Compound & Space group & System & Functional & Total spin-up minus spin-down population of the Al atoms [electrons] & Total spin-up minus spin-down population of the Ge atoms [electrons] & Total spin-up minus spin-down population of the O atoms [electrons] \\
\hline
α-Al$_{2}$O$_{3}$ & No. 167 & V$_\text{Al}$–Ge$_\text{Al}$, -1 charge state, S = 1/2, symmetry close to C1 & r2SCAN on HSE06 geometries & -0.02 & 0.00 & 1.02 \\